Calculated properties

Calculations on monoclinic (P21/c) HfO2 (clamped to the polar phase's (001) plane at +1% biaxial strain, in its own lowest orientation) with HSE06 on r²SCAN+rVV10 geometries (remark: not checked against measurements) yield a calculated band gap of 5.8 eV. Calculations on Mo(321) with adsorbed SiHOH with rev-vdW-DF2 (remark: this method missed its lab check; some starts fell apart, so it may be short-lived) yield a formation energy relative to H$_2$O(g), SiH$_4$(g) and H$_2$(g) of -2.92 eV. With r²SCAN on r²SCAN+rVV10 geometries, we obtain for a surface O atom (bonded to H and 3 Ti; donating an H bond to N; level with the adsorbate-free surface's top heavy atom) beside reacted N2O (split into N2 (with no bond to the surface) and O (on Ti)) on O-terminated TiN(111) (1 ML of O on the sites of the next N layer, with H on one third of the O atoms) (at a coverage of 1.08/nm²) (remark: an idealized termination; other products may be lower) a net Bader charge of the oxygen atom in the ground state of -1.38 e and a Bader charge of O with the core hole (hole charge included) of -0.88 e. With HSE, we obtain for a Si-on-N antisite in beta-Si$_3$N$_4$ (N site surrounded by 3 Si atoms averaging 1.73 Å away, m$_{tot}$(q = +1) = 0 μB, m$_{tot}$(q = 0) = 1 μB) (remark: one charge is never the lowest (negative U)) a (1+/0) CTL above the VBM of 3.67 eV and a (1+/0) CTL below the CBM of 2.10 eV.